Simulation summary

Formula, System, Theory, Remark, Result
CCHCC(O)CH2CH2CC(ads) → CH2C(O)CCHC(ads) + CH2CC(ads) on Ir(100), -, r2SCAN+rVV10//rev-vdW-DF2, the same calculation in rev-vdW-DF2 missed its lab check, activation barrier relative to the adsorbed reactant 1.49 eV
the reaction Hf(CH3O)(CH3)* → Hf(CH3O)* + CH3* on Hf/N-terminated HfN(100), -, optB88-vdW//rev-vdW-DF2, the same calculation in rev-vdW-DF2 missed its lab check, activation barrier relative to the adsorbed reactant 1.44 eV
the reaction CH3CH(CH3)OH* → CH3CH(CH3)O* + H* on Mo(110) precovered with 2.3 (EtCp) per nm², 1.75 nm² cell, r2SCAN+rVV10//rev-vdW-DF2, the same calculation in rev-vdW-DF2 missed its lab check on clean surfaces' barriers, activation barrier relative to the adsorbed reactant 0.30 eV
reaction Al(dmap)Cl2* → AlCl2* + dmap* on Al/Cu-terminated η2-CuAl(001) (axes b < c < a), dmap: 1-dimethylamino-2-propoxide, rev-vdW-DF2, this method missed its lab check; the surface itself rearranges; DFT didn't follow the whole path, activation barrier relative to the adsorbed reactant 0.98 eV; transition-state energy relative to the gas-phase reactant -1.03 eV
AlH3(N(CH3)3)(ads) → AlH2(N(CH3)3)(ads) + H(ads) on NiAl(100) (Al-terminated), -, optB88-vdW//rev-vdW-DF2, the same calculation in rev-vdW-DF2 missed its lab check, activation barrier relative to the adsorbed reactant 0.53 eV; transition-state energy relative to the gas-phase reactant -2.23 eV
TaBr* → Ta* + Br* bond scission on Al-terminated Al3Ta (110) pre-covered with 6.5 Al nm⁻², in-plane cell area 1.4 nm², RPBE//rev-vdW-DF2, "the barrier may be too high, as the path starts above the reactants' lowest state; the surface itself rearranges", "activation barrier relative to the adsorbed reactant 1.07 eV; ΔE_a,app (covered − clean), with gas-phase reference states -0.27 eV"
the reaction Mo(NH3)(PF3)3* → Mo(NH3)(PF3)2* + PF3* on Mo/N-terminated β-Mo2N(001), -, rev-vdW-DF2, "this method missed its lab check; a lower path, on which other bonds change too, may exist; only an estimate, as no saddle converged", activation barrier relative to the adsorbed reactant 0.48 eV
the reaction Pt(CH3)3(Cp)* → Pt(CH2)(CH3)2(Cp)* + H* on Si-terminated PtSi(011) (axes b < a < c) precovered with 3.8 CH3 per nm², 1.58 nm² cell, r2SCAN+rVV10//rev-vdW-DF2, the same calculation in rev-vdW-DF2 missed its lab check on clean surfaces' barriers, activation barrier relative to the adsorbed reactant 2.28 eV; transition-state energy relative to the gas-phase reactant 0.35 eV